Calculated properties

Task: estimate the r²SCAN result for rhombohedral ordered Sr0.375Ca0.625 [R-3m].
Answer: fractional change in magnetic moment per fractional change in volume 0.36 and bulk modulus 15.0 GPa

Task: estimate the r²SCAN result for CeNi4Si [Cmmm].
Answer: average Bader charge of Ce 1.45 e, average Bader charge of Ni -0.37 e and average Bader charge of Si 0.02 e

Task: estimate the r²SCAN result for trigonal niobium subcarbide (Nb2C) [P-3m1].
Answer: volume-normalized absorption cross section of a small nanosphere in water (400–700 nm) 12 μm²/μm³ and volume-normalized absorption cross section of a small nanosphere in water (700–1350 nm) 4.5 μm²/μm³

Q: What does r²SCAN give for monoclinic AgPt8Rh2 [C2/m]?
A: The magnetization is 0.29 T and the P(EF) is 0.0 %.

Task: estimate the HSE06 result for tetragonal BeMgSi2P4 [I-4].
Answer: theoretical smallest direct gap 1.97 eV and theoretical band gap in the presence of spin-orbit coupling 1.96 eV

Task: estimate the r2SCAN+rVV10 result for SrCI [C2/m].
Answer: CBM effective mass 0.94 m0

Task: estimate the r²SCAN result for Rb2TlInF6 [Fm-3m].
Answer: average volume per atom 20.4 Å^3/atom

Q: What does r²SCAN give for orthorhombic Rh2Y2Si3 [Cmcm]?
A: The formation energy is -1.01 eV atom⁻¹.